Simulation summary

LAK on r2SCAN geometries predicts that AlAs (space group F-43m) doped with O to 1.4×10²¹ cm⁻³ (6.25% substitution of As) (ordered neutral dopants, r2SCAN lattice parameters of the pristine host, site symmetry 3m, spin-orbit coupling neglected) (remark: not checked against measurements) has a share of the conduction band edge on O of 0.6 % and a spin splitting of the conduction band edge (minority minus majority) of 0.074 eV.
HSE06 gives C on O's site next to Nb on Zr's site in monoclinic ZrO2 (P21/c) (charge -2, spin 1/2, on the O site with 4 Zr at a mean 2.21 Å, about C1 symmetry, nucleus: Zr with 7 O at 2.06 to 2.27 Å, 3.46 Å from the atom with the most spin) a net spin on the atom (in its Voronoi cell) of 0.005 electrons, a net s spin on the atom (in its PAW sphere) of 0.001 electrons and a net d spin on the atom (in its PAW sphere) of 0.004 electrons.